First-principles data

Re-substituted 2H-WSe$_{2}$ (P63/mmc, 12.5% of the W sublattice, 2.0×10²¹ dopants/cm³), bulk layered crystal, periodic array of neutral dopants, at the undoped r2SCAN+rVV10 lattice, site symmetry mm2, no spin-orbit coupling / TASK on r²SCAN+rVV10 geometries (remark: not checked against measurements; another form is close in energy, and other methods may prefer it; its carriers are neither clearly free nor bound) / average energy of the resonant Re d level in the conduction band (VBM = 0): 2.13 eV / lower edge of the resonant Re d level in the CB with respect to the VBM: 1.52 eV / upper edge of the Re d level in the conduction band relative to the VBM: 2.77 eV / fractional occupancy f of the Re d resonance in the conduction band: 0.0 % / Re character of the Re d level in the conduction band: 33 %